Simulation summary

r2SCAN with HSE06 band edges gives a substitutional iodine impurity at the selenium site (ISe) in CoPSe (Pbca) (under the most favorable growth conditions for the defect) (remark: further charges may be stable) a formation energy E_f of the defect with charge +1 for a Fermi level at the top of the valence band of 1.84 eV and a formation energy E_f of the defect with charge 0 for a Fermi level at the top of the valence band of 3.27 eV. r2SCAN with HSE06 band edges gives Mg on La's site in La(CO3)F (P-62m) (in the growth that favours it most) (remark: further charges may be stable; The perfect crystal gains by a distortion that a defect or a carrier set off in another calculation, so it is probably unstable at 0 K, and these numbers are for the undistorted form) a formation energy E_f of the defect with charge -1 for a Fermi level at the top of the valence band of 3.90 eV.